At the DFT (PBEsol) level, LiNaMoO4 in I-4 shows an electron effective mass m* of 4.83 m0. At the DFT (r2SCAN) level, KNaTe in P-62m shows an electron effective mass m* of 0.24 m0. According to DFT (r2SCAN), KLiO in F-43m has an electron effective mass m* of 0.47 m0. At the TASK level, Al2SiS in I-42d shows an electron effective mass m* of 0.33 m0. According to DFT (PBEsol), BaMoSe4 in I41/a has an electron effective mass m* of 1.12 m0. According to LDA (VWN), ZrRhP in F-43m (remark: doubtful) has an electron effective mass m* of 0.39 m0. According to DFT (PBEsol), SrAlGaGe2O8 in P3 has an electron effective mass m* of 0.42 m0. According to DFT-LDA, MgGa2Se4 in I-4 has an electron effective mass m* of 0.15 m0. According to DFT-LDA, CsNaLiSb in R3m (remark: doubtful: the gap is so narrow that the bands may be inverted) has an electron effective mass m* of 0.10 m0. At the r2SCAN-L level, In2Al3P4As in R3m shows an electron effective mass m* of 0.38 m0. At the BLYP level, Sc8S5O7 in C2 shows an electron effective mass m* of 0.95 m0. At the DFT (r2SCAN) level, BaSrAlGa3O8 in P3 shows an electron effective mass m* of 0.38 m0. According to DFT (PBEsol), Rb2AlH5 in P4/mmm has an electron effective mass m* of 0.47 m0. According to AM05+U, CdMg3S2Te2 in Pm has an electron effective mass m* of 0.19 m0. At the DFT (r2SCAN) level, Ca2HgO3 in R-3m shows an electron effective mass m* of 0.89 m0. At the rMS-RPBEl level, SrInGaSe4 in I222 shows an electron effective mass m* of 0.39 m0.